First-principles data

crystal & space group & functional & result \\
\hline
MnPd2Au9 & P4/mmm & r2SCAN meta-GGA & quadrupole coupling size (Pd) 3.65 MHz; highest NQR line (Pd) 1.09 MHz \\
Ba$_{2}$PdAu$_{4}$Ge$_{3}$ & P$\bar{4}$m2 & r2SCAN meta-GGA & quadrupole coupling size (Pd) 69.0 MHz; highest NQR line (Pd) 20.7 MHz \\
Ba$_{2}$Co(SeO$_{3}$)$_{2}$Cl$_{2}$ & Pnnm & r2SCAN+U & quadrupole coupling size (Co) 83.2 MHz; highest NQR line (Co) 16.1 MHz; field gradient Vzz (Se) -35.1 ×10²¹ V/m²; field gradient's asymmetry (Se) 0.13; field gradient Vzz (Cl) 6.01 ×10²¹ V/m²; field gradient's asymmetry (Cl) 0.66 \\
ordered La$_{2}$Mg$_{0.5}$Zn$_{0.5}$ & P4/mmm & r2SCAN meta-GGA & quadrupole coupling size (Zn) 4.99 MHz; highest NQR line (Zn) 1.50 MHz \\